We ran ωB97X-D3(BJ) on gaseous Pt(OH)(dmap)⁻ (doublet, anion of: (1-dimethylamino-2-propoxo)(hydroxo)platinum) and found that its ZPE correction is 5.022 eV.